Simulation summary

Crystal & Symmetry & Method & Remark & Formation enthalpy [eV per atom] & lab value \\
\hline
hexagonal CuBSi & P63/mmc & MACE-MPA-0 (machine-learned potential) & - & 0.4 & - \\
A15 GaNb3 & Pm-3n & SevenNet-l3i5 (machine-learned potential) & - & -0.2 & - \\
cubic GeTe & Fm-3m & LDA & - & -0.1 & GeTe (R3m): formation enthalpy = -33.5 kJ/mol, or -0.174 eV/atom \\
monoclinic PtNbTe4 & P2/m & r2SCAN & doubtful: it includes the strain energy of another functional's geometry & -0.3 & - \\
tetragonal MnPt & P4/mmm & LDA & doubtful: the run may have ended in a false, metastable or unconverged electronic or spin state & -0.2 & - \\
CdCo2O4 & Pmmn & LDA & doubtful: it includes the strain energy of another functional's geometry & -1.3 & - \\
monoclinic InAlSc2Y2As6 & P2/m & PBEsol & - & -0.9 & - \\
TiPtS4 & P2/m & PBE & doubtful: it includes the strain energy of another functional's geometry & -0.8 & - \\